First-principles data

Task: estimate the PBEsol result for monoclinic Ta₄CP in C2/m, no. 12.
Answer: lowest ω_opt(Γ) (< 0 if imaginary) 97.81 cm-1

Task: estimate the r2SCAN+D3(BJ)+SOC result for Zr3S3Se2Te in P3m1 (-2.4% biaxial strain in the (0001) plane, other dimensions held).
Answer: N(E) within ~0.2 eV of E_F 0.183 states/eV per atom, total energy per atom referenced to zero strain 12.06 meV per atom and average in-plane normal stress (+ tensile, − compressive) -3.524 GPa

Q: What does PET-OMat-S (machine-learned potential) give for hexagonal MoTa₅N₆ in P6̄2m, no. 189?
A: The G_VRH is 208.0 GPa, the Young's modulus (Voigt–Reuss–Hill average) is 519.4 GPa, the single-crystal elastic constant C11 is 627.9 GPa, the single-crystal elastic constant C12 is 197.8 GPa, the single-crystal elastic constant C13 is 183.1 GPa and the single-crystal elastic constant C33 is 721.8 GPa.

Task: estimate the AM05 result for trigonal InCu₂LaO₄ in P3̄m1, no. 164 (+3% biaxial strain in the (0001) plane, other dimensions held).
Answer: total energy per atom referenced to zero strain 17.10 meV per atom and average in-plane normal stress (+ tensile, − compressive) 5.606 GPa

Task: estimate the r2SCAN result for MgCd2WO6 in R3.
Answer: lowest ω_opt(Γ) (< 0 if imaginary) 43.29 cm-1

Q: What does PBEsol give for tetragonal InAuS₂ in I4̄2d, no. 122?
A: The formation energy is -0.30 eV atom⁻¹.

Q: What does PBEsol give for orthorhombic Al₂In₃As₅ in Imm2, no. 44?
A: The lowest ω_opt(Γ) (< 0 if imaginary) is 46.95 cm-1, the average κ_L at 300 K is 13.21 W/m·K and the directionally averaged lattice thermal conductivity at 300 K without isotope scattering is 13.22 W/m·K.

Q: What does mTASK give for monoclinic Fe₂Sb₂O₇ in C2/m, no. 12 (remark: not the ground state)?
A: The N(E) within ~0.4 eV of E_F is 0.244 states/eV per atom, the spin polarization P close to the Fermi level is -77.63 % and the maximum local spin moment is 3.968 μ_B.